At the r²SCAN level, vanadium incorporated on the zirconium sublattice in m-zirconium dioxide (net spin 1 μB at charge 0 and 2 μB at charge -1) (remark: such barriers missed their lab check, and real ones can be far lower) shows a classical e⁻ capture barrier (CCD curve crossing, q_initial = 0) of 0.25 eV and an activation barrier for capture of an electron at charge 0, Marcus model of 0.28 eV.
According to DD-r2SCAN, interstitial fluorine in quartz (silica) (space group P3221) (net spin 1 μB at charge 0 and 0 μB at charge -1) (remark: from an extrapolated curve; such barriers missed their lab check, and real ones can be far lower) has a height of the crossing point above the initial-state minimum in the configuration coordinate diagram, hole capture at q = -1 of 1.36 eV.
At the DD-r2SCAN level, the tungsten–vacancy complex (W_Hf–V_Hf) in monoclinic hafnia (space group P21/c) (net spin 1 μB at charge +1 and 0 μB at charge 0, in a metastable form at charge 0) (remark: one charge is never the lowest (negative U); from an extrapolated curve; such barriers missed their lab check, and real ones can be far lower) shows a classical e⁻ capture barrier (CCD curve crossing, q_initial = +1) of 1.93 eV.
At the DD-r2SCAN level, Mg on Ge's site in α-quartz GeO2 (space group P3121) (net spin 0 μB at charge 0 and 1 μB at charge -1, in a metastable form at charge -1) (remark: it has rearranged away from the named sites; one vibration describes it poorly; from an extrapolated curve; such barriers missed their lab check, and real ones can be far lower) shows a classical e⁻ capture barrier (CCD curve crossing, q_initial = 0) of 0.30 eV, an activation barrier for capture of an electron at charge 0, Marcus model of 0.21 eV and a hole capture barrier from Marcus theory (initial charge state -1) of 1.56 eV.
According to HSE, Ga on Si's site next to Sn on Si's site in diamond cubic Si (space group Fd-3m) (net spin 0 μB at charge +1 and 1 μB at charge 0) (remark: one charge would lose its carrier to a band; such barriers missed their lab check, and real ones can be far lower) has a height of the crossing point above the initial-state minimum in the configuration coordinate diagram, hole capture at q = 0 of 0.11 eV.
At the DD-r2SCAN level, the calcium–vacancy complex (Ca_Ga–V_Ga) in alpha-gallium nitride (net spin 1 μB at charge -1 and 2 μB at charge -2, in a metastable form at charge -2) (remark: one charge is never the lowest (negative U); the pair isn't bound at some charges; such barriers missed their lab check, and real ones can be far lower) shows a classical e⁻ capture barrier (CCD curve crossing, q_initial = -1) of 0.10 eV.
At the HISS level, La on Zr's site next to a vacancy of O in HfZrO4 (space group Pc) (on the O site with 1 Hf + 2 Zr neighbours at a mean 2.11 Å, net spin 0 μB at charge -1 and 1 μB at charge -2) (remark: one charge is never the lowest (negative U); such barriers missed their lab check, and real ones can be far lower) shows a classical e⁻ capture barrier (CCD curve crossing, q_initial = -1) of 0.04 eV and an activation barrier for capture of an electron at charge -1, Marcus model of 0.04 eV.
At the r²SCAN level, vanadium (V, which isn't a vacancy) on Si's site in Si2N2O (space group Cmc21) (net spin 0 μB at charge +1 and 1 μB at charge 0) (remark: such barriers missed their lab check, and real ones can be far lower) shows a height of the crossing point above the initial-state minimum in the configuration coordinate diagram, hole capture at q = 0 of 0.11 eV and a hole capture barrier from Marcus theory (initial charge state 0) of 0.10 eV.
According to r²SCAN, the nitrogen–zinc complex (N_O–Zn_Ga) in monoclinic InGaZnO4 (IGZO) (space group P2/m) (with its cations ordered, on the O site with 2 Ga + 2 Zn neighbours at a mean 1.99 Å, net spin 2 μB at charge +2 and 1 μB at charge +1, in a metastable form at charge +2) (remark: one charge is never the lowest (negative U); such barriers missed their lab check, and real ones can be far lower) has a height of the crossing point above the initial-state minimum in the configuration coordinate diagram, hole capture at q = +1 of 0.16 eV.
At the r²SCAN level, the beryllium–chlorine complex (Be_Si–Cl_C) in 4H-silicon carbide (on the hexagonal site of C and the quasi-cubic site of Si, net spin 1 μB at charge 0 and 0 μB at charge -1) (remark: depends on the cell's size; from an extrapolated curve; such barriers missed their lab check, and real ones can be far lower) shows a height of the crossing point above the initial-state minimum in the configuration coordinate diagram, hole capture at q = -1 of 1.78 eV.
According to HSE, palladium incorporated on the titanium sublattice in rutile (titanium dioxide) (net spin 0 μB at charge 0 and 1 μB at charge -1) (remark: depends on the cell's size; from an extrapolated curve; such barriers missed their lab check, and real ones can be far lower) has a classical e⁻ capture barrier (CCD curve crossing, q_initial = 0) of 0.11 eV.
At the HISS level, copper incorporated on the hafnium sublattice in hafnon (hafnium silicate) (net spin 4 μB at charge +1 and 3 μB at charge 0) (remark: the same atoms are lower as another defect; the spin is unsure; a lower electronic state was found; a real capture probably passes through an excited state; such barriers missed their lab check, and real ones can be far lower) shows a height of the crossing point above the initial-state minimum in the configuration coordinate diagram, hole capture at q = 0 of 0.02 eV and a hole capture barrier from Marcus theory (initial charge state 0) of 0.02 eV.
At the DD-r2SCAN level, tungsten incorporated on the aluminum sublattice in alpha-aluminum oxide (net spin 2 μB at charge -1 and 1 μB at charge -2) (remark: one charge is never the lowest (negative U); a lower state was found; such barriers missed their lab check, and real ones can be far lower) shows a classical e⁻ capture barrier (CCD curve crossing, q_initial = -1) of 0.06 eV.
According to HISS, the germanium–phosphorus complex (Ge_Si–P_Si) in β-silicon nitride (net spin 1 μB at charge -2 and 0 μB at charge -3) (remark: it has rearranged away from the named sites; one charge is never the lowest (negative U); the pair isn't bound at some charges; such barriers missed their lab check, and real ones can be far lower) has a classical e⁻ capture barrier (CCD curve crossing, q_initial = -2) of 0.00 eV and an activation barrier for capture of an electron at charge -2, Marcus model of 0.00 eV.
According to DD-r2SCAN, arsenic incorporated on the oxygen sublattice in bixbyite indium(III) oxide (net spin 1 μB at charge +2 and 0 μB at charge +1) (remark: it has rearranged away from the named sites; one charge is never the lowest (negative U); such barriers missed their lab check, and real ones can be far lower) has a classical e⁻ capture barrier (CCD curve crossing, q_initial = +2) of 0.13 eV and an activation barrier for capture of an electron at charge +2, Marcus model of 0.14 eV.
At the r²SCAN level, carbon incorporated on the oxygen sublattice in hexagonal lanthana (net spin 1 μB at charge +3 and 2 μB at charge +2, in a metastable form at charge +2) (remark: one charge is never the lowest (negative U); the host also self-traps holes; from an extrapolated curve; such barriers missed their lab check, and real ones can be far lower) shows a height of the crossing point above the initial-state minimum in the configuration coordinate diagram, hole capture at q = +2 of 1.71 eV and a hole capture barrier from Marcus theory (initial charge state +2) of 1.24 eV.